Calculated properties

DFT-r2SCAN gives rhombohedral SnInAu2Li4 (R3m) a contrast of the reflectance between polarisations at 633 nm of 2 points.